compound & symmetry & case & method & remark & result \\
\hline
La₂GaN₃ & C2/c, No. 15 & La self-interstitial (Laᵢ) & r2SCAN with HSE06 band edges & further charges may be stable & number of singly occupied orbitals in the +3 charge state 0.00; number of singly occupied orbitals in the +2 charge state 1 \\
Sr₅SeS₄ & C2/m, No. 12 & Se antisite on the S site (Se_S), Wyckoff site 4i, x = 0.4, y = 0, z = 0.1 & r2SCAN+rVV10 with HSE06 band edges & - & number of singly occupied orbitals in the +1 charge state 1; number of singly occupied orbitals in the 0 charge state 0.00 \\
rutile germania & - & Ga at the Ge position (Ga_Ge) & r2SCAN with HSE06 band edges & further charges may be stable & number of singly occupied orbitals in the 0 charge state 1; number of singly occupied orbitals in the -1 charge state 0.00 \\
BaTe4O9 & C2/c & N on O's site, site 8f at 0.01 0.5 0.06 & r2SCAN with HSE06 band edges & further charges may be stable & number of singly occupied orbitals in the +3 charge state 2; number of singly occupied orbitals in the -1 charge state 0.00 \\